DFT results

Crystal  Case  Method  Remark  Minimum S-Mo internuclear distance [Å]  ⟨q_Bader⟩ of solute S [e]  Mean atomic volume of the S solutes from Voronoi tessellation [Å^3]
sulfur at the asymmetric Σ75 (3 4̄ 0)/(2 1̄1 10) grain boundary with 52.2° misorientation in body-centered cubic molybdenum  energetically lowest configuration sampled, 5.37 solute atoms per square nanometre  r²SCAN  the solute changed the boundary's structure; a lower structure may exist  2.34  -1.10  15.6